Within r²SCAN+rVV10 with HSE06 band edges, orthorhombic C₁₉H₂₀O (space group Cmc2₁) is found to have an n-type doping limit (E_CBM − E_F) of 1.01 eV.
Within r²SCAN with HSE06 band edges, beta-Sr2SiO4 (space group P21/c) is found to have an n-type doping limit (E_CBM − E_F) of 0.87 eV.
Within r²SCAN+rVV10 with HSE06 band edges, perovskite BaZrS₃ (space group Pnma) is found to have an n-type doping limit (E_CBM − E_F) of -0.98 eV.
monoclinic KSnPS₄ (space group P2₁/c) was studied in r²SCAN with HSE06 band edges, where its n-type doping limit (E_CBM − E_F) equals 1.27 eV.
monoclinic Zn₂As₂O₇ (space group C2/c) was studied in r²SCAN with HSE06 band edges (remark: only lower bounds), where its n-type doping limit (E_CBM − E_F) equals 0.52 eV.
Within r²SCAN with HSE06 band edges, Ag2HfF6 (space group P-62m) is found to have an n-type doping limit (E_CBM − E_F) of 2.16 eV.
Within r²SCAN+rVV10 with HSE06 band edges, antifluorite K₂PtCl₆ (space group Fm3̄m) (remark: only lower bounds) is found to have an n-type doping limit (E_CBM − E_F) of -0.37 eV.
monoclinic P₂N₆H₁₀S (space group P2₁/c) was studied in r²SCAN+rVV10 with HSE06 band edges, where its n-type doping limit (E_CBM − E_F) equals 1.84 eV.
Within r²SCAN with HSE06 band edges, monoclinic Na₂S₂O₃ (space group P2₁/c) (remark: only lower bounds) is found to have an n-type doping limit (E_CBM − E_F) of 2.23 eV.
monoclinic As₂SeS₂ (space group P2₁/c) was studied in r²SCAN+rVV10 with HSE06 band edges, where its n-type doping limit (E_CBM − E_F) equals -0.06 eV.
Within r²SCAN with HSE06 band edges, Li4UO5 (space group I4/m) (remark: only lower bounds) is found to have an n-type doping limit (E_CBM − E_F) of 0.05 eV.
Within r²SCAN with HSE06 band edges, thortveitite-type Sc₂Ge₂O₇ (remark: The perfect crystal gains by a distortion that a defect or a carrier set off in another calculation, so it is probably unstable at 0 K, and these numbers are for the undistorted form) is found to have an n-type doping limit (E_CBM − E_F) of 2.11 eV.
Within r²SCAN with HSE06 band edges, triclinic CaHfTi₂O₇ (space group P1̄) (remark: only lower bounds) is found to have an n-type doping limit (E_CBM − E_F) of 0.15 eV.
Within r²SCAN with HSE06 band edges, triclinic Pr₂MoB₂O₉ (space group P1̄) (remark: only lower bounds) is found to have an n-type doping limit (E_CBM − E_F) of 0.49 eV.
monoclinic ZnRhF₅ (space group C2/c) was studied in r²SCAN with HSE06 band edges (remark: only lower bounds), where its n-type doping limit (E_CBM − E_F) equals 1.11 eV.
GaPoBr (space group P21/c) was studied in r²SCAN+rVV10 with HSE06 band edges, where its n-type doping limit (E_CBM − E_F) equals -0.02 eV.